Simulation summary

Mo((CH3)3CN)(N(CH3)2)2 adsorbed on Mo(321) by rev-vdW-DF2 -> net atoms-in-molecules (AIM) charge of the adsorbate -1.18 e, ΔΦ upon adsorption (1 adsorbate per 1.67 nm²) -0.90 eV, wavenumber of the stiffest harmonic adsorbate mode 3006 1/cm
CCHCC adsorbed on Ru(10-15) by rev-vdW-DF2 -> net atoms-in-molecules (AIM) charge of the adsorbate -1.19 e, ΔΦ upon adsorption (1 adsorbate per 1.35 nm²) -0.05 eV, wavenumber of the stiffest harmonic adsorbate mode 3029 1/cm
atomic S adsorbed on bare Rh(111), coverage 1.01 per nm² by r²SCAN+rVV10 -> net QTAIM charge of the adsorbate -0.29 e, change in surface work function due to the adsorbate 0.03 eV, unsigned net spin moment of the adsorbate by Hirshfeld population analysis 0.00 Bohr magnetons
Hf(NEt2)4 adsorbed on α-cristobalite SiO2(101) with 4.9 single silanols per nm², coverage 0.61 × 10¹⁴ cm⁻², molecular state by r²SCAN+rVV10 (remark: at best metastable, as a reacted form is lower in r2SCAN+rVV10) -> net QTAIM charge of the adsorbate 0.12 e, E_vac(after adsorption) − E_vac(before adsorption) -0.71 eV